PBEsol ΔSCF on r2SCAN+rVV10 geometries run on HfO₂(-111) (monoclinic, hydroxylated, 2.3 terminal OH nm⁻² + 2.3 bridging OH nm⁻²), F atom (bonded to Ta, and to Hf of the surface; F-Ta 2.05 Å, F-surface Hf 2.13 Å) of intact adsorbed TaF5, adsorbed at a surface density of 0.76 × 10¹⁴ per cm² (remark: not checked against measurements; partly dissociated, with a bond stretched by over 18%; a bond of the surface opens) finished: EB(F 1s) minus mean EB of the 5 F bonded to Ta in gaseous TaF₅ = -2.34 eV